formula & space group & functional & remark & top zone-centre optical mode [cm-1] \\
\hline
MgAg2GeS4 & P-42m & PBEsol & without LO-TO splitting & 351 \\
ordered BaZr0.5Ti0.5N2 & P4mm & r2SCAN & without LO-TO splitting & 779 \\
RbTaF6 & Fm-3m & PBEsol+D3(BJ)-ATM & without LO-TO splitting & 686 \\
ordered Cd0.2Hg0.8S0.2Te0.8 & Imm2 & LDA & without LO-TO splitting & 239 \\